Computed values

Within rev-vdW-DF2, Bi3Se4 (R-3m) (-2% uniaxial strain along [0001]) is found to have an electronic DOS in a window of about ±0.2 eV centered on the Fermi energy of 0.406 states/eV per atom, a strain energy of 0.771 meV atom⁻¹ and a uniaxial tensile stress (negative in compression) of -0.451 GPa.

trigonal BaSi$_{2}$ (uniaxial strain ε = -3% along [1$\bar{1}$00]) was studied in WC, where its electronic DOS in a window of about ±0.2 eV centered on the Fermi energy equals 0.316 states/eV per atom, its Fermi-surface average of v$_{F}$ equals 5.724 10⁵ m/s, its strain energy equals 6.254 meV atom⁻¹ and its uniaxial tensile stress (negative in compression) equals -2.527 GPa.

PtFe5 (C2/m) (no spin) was studied in LDA, where its electronic DOS in a window of about ±0.2 eV centered on the Fermi energy equals 1.520 states/eV per atom.

Within rev-vdW-DF2, ZrSe$_{3}$ (#63) (at 2 GPa) is found to have an electronic DOS in a window of about ±0.2 eV centered on the Fermi energy of 0.273 states/eV per atom.